gaseous BMe2(CH2tBu) by PBE0-D3(BJ) -> molecular dipole 0.15 D, ε_HOMO -7.99 eV, calculated E_LUMO − E_HOMO 7.72 eV, zero-point vibrational energy 594.4 kJ/mol, standard molar entropy at 298 K 428 J/(mol K), strongest infrared absorption peak, harmonic wavenumber 3110 1/cm
magnesium–yttrium neutral-atom pair in isolation, lowest electronic state found, positive if the Y end is positive by scalar-relativistic r2SCAN -> dipole at 3 Å internuclear separation 0.12 D
gaseous Ni(CO)3(OH2), name: aquatricarbonylnickel by ωB97M-V without VV10//ωB97X-D3(BJ) -> μ_tot 3.61 D
gaseous SnMe, name: methyltin by ωB97M-V without VV10//ωB97X-D3(BJ) -> μ_tot 0.34 D
gaseous SiMe2(SH), name: dimethyl(sulfanyl)silicon by ωB97M-V without VV10//ωB97X-D3(BJ) -> μ_tot 1.46 D
gaseous Nb4Cl16F4, from the crystal with space group P-1, 1 formula unit per primitive cell by rev-vdW-DF2 -> total dipole moment μ_tot 0.00 D, average Nb–Cl bond length 2.293 angstrom, average Nb–F bond length 2.094 angstrom
gaseous Al(OEt)3 by PBE0-D3(BJ) -> molecular dipole 0.33 D, ε_HOMO -7.86 eV, calculated E_LUMO − E_HOMO 7.45 eV, zero-point vibrational energy 557.6 kJ/mol, standard molar entropy at 298 K 498 J/(mol K), strongest infrared absorption peak, harmonic wavenumber 1206 1/cm
gaseous LiH by PBE0-D3(BJ) -> molecular dipole 5.76 D, ε_HOMO -5.44 eV, calculated E_LUMO − E_HOMO 4.33 eV, zero-point vibrational energy 8.4 kJ/mol, standard molar entropy at 298 K 171 J/(mol K), strongest infrared absorption peak, harmonic wavenumber 1406 1/cm
magnesium–phosphorus neutral-atom pair in isolation, lowest electronic state found, positive if the P end is positive by scalar-relativistic r2SCAN -> dipole at 0.4 Å internuclear separation -0.07 D, dipole at 0.45 Å internuclear separation 0.50 D, dipole at 0.5 Å internuclear separation -1.64 D, dipole at 0.6 Å internuclear separation -1.46 D, dipole at 0.7 Å internuclear separation -1.72 D, dipole at 0.8 Å internuclear separation -1.90 D
gaseous Mo(CO)2(CNMe), name: dicarbonyl(methyl isocyanide)molybdenum by ωB97M-V without VV10//ωB97X-D3(BJ) -> μ_tot 5.61 D
gaseous Si(nPr)F2, name: difluoro(propyl)silicon by ωB97M-V without VV10//ωB97X-D3(BJ) -> μ_tot 2.53 D
gaseous SiH2ClOCHO by ωB97X-D3(BJ) -> μ_tot 0.79 D
gaseous ZnEt(OH), name: ethyl(hydroxo)zinc by ωB97M-V without VV10//ωB97X-D3(BJ) -> μ_tot 1.93 D
gaseous BiH2(OSiMe3) by PBE0-D3(BJ) -> molecular dipole 1.77 D, ε_HOMO -7.54 eV, calculated E_LUMO − E_HOMO 6.32 eV, zero-point vibrational energy 334.3 kJ/mol, standard molar entropy at 298 K 448 J/(mol K), strongest infrared absorption peak, harmonic wavenumber 934 1/cm
argon–palladium neutral-atom pair in isolation, lowest electronic state found, positive if the Pd end is positive by scalar-relativistic r2SCAN -> dipole at 0.25 Å internuclear separation -0.31 D, dipole at 0.3 Å internuclear separation -0.64 D, dipole at 0.35 Å internuclear separation -0.44 D, dipole at 0.4 Å internuclear separation -3.43 D, dipole at 0.45 Å internuclear separation -3.82 D, dipole at 0.5 Å internuclear separation -3.18 D
gaseous ClCO, name: chloroformyl radical by ωB97M-V without VV10//ωB97X-D3(BJ) -> μ_tot 0.62 D
gaseous NCl2, name: nitrogen dichloride by ωB97M-V without VV10//ωB97X-D3(BJ) -> μ_tot 0.74 D
gaseous IrH(Me-amd)(SiH3)(CO), Me-amd: N,N'-dimethylacetamidinate by ωB97X-D3(BJ) -> μ_tot 5.22 D
antimony–tungsten neutral-atom pair in isolation, lowest electronic state found, positive if the W end is positive by scalar-relativistic r2SCAN -> dipole at 1.5 Å internuclear separation -0.45 D, dipole at 1.6 Å internuclear separation 0.17 D, dipole at 1.8 Å internuclear separation 1.69 D, dipole at 2 Å internuclear separation 2.44 D, dipole at 2.2 Å internuclear separation 2.87 D, dipole at 2.4 Å internuclear separation 3.04 D
gaseous TaClBr, name: bromochlorotantalum by ωB97M-V without VV10//ωB97X-D3(BJ) (remark: a ground state's spin is unsure) -> μ_tot 0.04 D
gaseous ZnFCl by PBE0-D3(BJ) -> molecular dipole 0.60 D, ε_HOMO -9.45 eV, calculated E_LUMO − E_HOMO 7.65 eV, zero-point vibrational energy 8.5 kJ/mol, standard molar entropy at 298 K 269 J/(mol K), strongest infrared absorption peak, harmonic wavenumber 716 1/cm
gaseous Al(NEt2)3 by PBE0-D3(BJ) -> molecular dipole 0.24 D, ε_HOMO -5.81 eV, calculated E_LUMO − E_HOMO 5.57 eV, zero-point vibrational energy 1097.0 kJ/mol, standard molar entropy at 298 K 647 J/(mol K), strongest infrared absorption peak, harmonic wavenumber 1204 1/cm
gaseous SiF2Cl2, name: dichlorodifluorosilane by ωB97M-V without VV10//ωB97X-D3(BJ) -> μ_tot 0.70 D, mean static electronic polarisability 7.33 Å³
gaseous [BaMe2]2 by PBE0-D3(BJ) -> molecular dipole 0.01 D, ε_HOMO -4.84 eV, calculated E_LUMO − E_HOMO 3.91 eV, zero-point vibrational energy 346.7 kJ/mol, standard molar entropy at 298 K 498 J/(mol K), strongest infrared absorption peak, harmonic wavenumber 2940 1/cm